Computed values

| Formula | Symmetry | Theory | Cell volume per atom [A^3/atom] |
|---|---|---|---|
| Tb2Co3Ga9 | Cmcm | PBE | 15.9 |